DFT results

Crystal & Space group & Case & Functional & Remark & Result & lab value \\
\hline
MgCd2SeTe2 & P3m1 & - & PBE & without LO-TO splitting & highest Γ-point phonon frequency 241 cm-1 & - \\
(010) baddeleyite-type titania surface & P21/c & 4.9 Å film & PBEsol & - & surface energy γ 1.79 J m-2 & TiO2 (rutile, P42/mnm): mean surface energy 2.2 J/m² (calorimetry) \\
NiIn2 & I4/mcm & (101) surface, 8.4 Å film & PBE & - & mean NN distance 2.640 angstrom; film thickness measured between the outermost atomic centers 7.124 angstrom; shortest interatomic distance 2.589 angstrom & - \\
(11-20) N-phase sodium niobium oxide surface & - & 5.5 Å film & PBEsol & - & calculated band-gap energy 3.35 eV & bulk NaNbO3 (Pbcm): band gap 3.4 eV (approximate typical value) \\
(001) ordered Ge0.5Si0.5O2 surface & P-421m & 16.7 Å film & LDA & - & CBM depth below vacuum 5.64 eV & - \\
(11-20) In3P2Sb surface & P3m1 & 6.5 Å film & PBEsol & - & ionization potential (IP) 5.01 eV & - \\
ordered LiBr0.5Cl0.5 & Imma & S at the Br position (SBr) (site 1 of 2), 1 in 8 & PBEsol & - & substitution energy 2.81 eV & - \\
(100) Ni2Au surface & C2/m & 19.6 Å film & PBEsol & - & electronic density of states near the Fermi level (within about 0.2 eV) 1.557 states/eV per atom; electron spin polarization in an energy window around E_F -74.99 %; largest single-site spin moment (m_max) 0.689 Bohr magnetons & - \\
ordered Hf0.5Zr0.5SeTe & P2/m & - & rev-vdW-DF2 & doubtful: it includes the strain energy of another functional's geometry & formation energy -1.18 eV per atom & - \\
InI (indium(I) iodide) & Cmcm & (010)-oriented surface, 18.6 Å film & SCAN & - & CBM depth below vacuum 3.14 eV & - \\
ordered Hf0.25Zr0.25Ti0.5O2 & Pm & - & LDA+U & - & volume 18.4 Å^3/atom & - \\
(110) beta-lithium aluminide surface & - & 8.9 Å film & LDA & - & work function φ 4.23 eV & - \\
Sb2S3 (antimony sulfide) & R-3m & two-dimensional crystal, 2 layers & PBE+D3(BJ) & - & CBM depth below vacuum 5.11 eV & - \\
GaAlSb2 & Cm & (010) surface, 8.4 Å film & PBE & - & electronic density of states near the Fermi level (within about 0.2 eV) 0.443 states/eV per atom & - \\
(11-20) WC-type niobium mononitride surface & - & 7.4 Å film & PBE & - & work function φ 4.04 eV & NbN (phase not stated): work function 3.92 eV \\
ordered Sn0.75Si0.25S2 & C2/m & two-dimensional crystal, 1 layer & LDA & - & CBM depth below vacuum 5.71 eV & - \\
NiSnSb2 & R3m & - & SevenNet-0 (machine-learned potential) & - & formation energy 0.07 eV per atom & - \\
Si6C5Ge & Pmm2 & neutral Ge self-interstitial (Ge_i), 48-atom cell & GFN1-xTB (tight binding) & - & electronic density of states near the Fermi level (within about 0.4 eV) 0.081 states/eV per atom & - \\
GaAl6As7 & Cm & neutral As vacancy (site 3 of 7), 42-atom cell, from the pure elements & PET-OMat-S (machine-learned potential) & - & formation energy 3.08 eV & - \\
CGeSi6 & P3m1 & In at the Ge position (InGe), 1 in 4 & PBE & - & electronic density of states near the Fermi level (within about 0.4 eV) 0.143 states/eV per atom & - \\
InGaTe2 & I222 & - & LDA & - & formation energy -0.23 eV per atom & - \\
(111) fcc palladium surface & - & 17.9 Å film & PBE & - & surface energy γ 1.34 J m-2 & Pd (fcc, Fm-3m): mean surface energy 2.1 J/m² \\
CrSi (chromium monosilicide) & P63/mmc & (11-20)-oriented surface, 8.3 Å film & LDA & - & work function φ 5.02 eV & CrSi (P213): work function 3.47 eV (298 K) \\
ZrSiC2 & P3m1 & - & PBEsol & - & cell parameter a 3.316 angstrom; lattice parameter c 11.06 angstrom; density 4.520 g cm⁻³; mean NN distance 1.980 angstrom; shortest interatomic distance 1.851 angstrom & - \\